{"formula": "Zn2Cd4Te5Se", "sg": "Cm", "xc": "Stillinger-Weber (force field)", "bulk modulus [GPa]": 48}
{"formula": "KGaGeS4", "sg": "I-4", "xc": "DFT-r2SCAN", "remark": "doubtful", "hole mass (harmonic mean over directions) [m_e]": 1.952}
{"formula": "NbMo2AlC2", "sg": "P63/mmc", "xc": "r2SCAN-L", "remark": "doubtful: it includes the strain energy of another functional's geometry", "formation energy [eV/atom]": -0.35}
{"formula": "cadmium metastannate (CdSnO3)", "sg": "P21/m", "case": "-2.25% uniaxial strain along [010], other dimensions held", "xc": "DFT-r2SCAN", "energy relative to the unstrained cell [meV/atom]": 5.255, "uniaxial stress, positive in tension [GPa]": -5.094}